Computed values

Calculations on the band of the O-H stretch of weakly hydrogen-bonded OH bonded to Si (the higher in wavenumber of 2 such; 2 modes per cell) at the reacting site before the step Ru(chd)(CO)3 → Ru(chd)(CO)2* + CO (chd = 1,3-cyclohexadiene) on α-cristobalite SiO2(101) with 4.9 single silanols per nm² (1.6 nm² cell) with GGA-PBEsol (remark: not checked against measurements) yield an infrared intensity (per cell, field normal to the surface) of 3.6 km/mol.
With GGA-PBEsol, we obtain for the band of the antisymmetric B-H stretch of BH2 bonded to Si and Sn (one mode per cell) at the reacting site after the step BH3(g) → BH2* + H* (at the two atoms of one dimer (bare Si and bare Sn)) on Si(001)-2×1 surface without adsorbates (2.4 nm² supercell) (remark: not checked against measurements; the product may have lower forms; rough, from few k-points) an infrared intensity (per cell, summed over both in-plane directions) of 24 km/mol.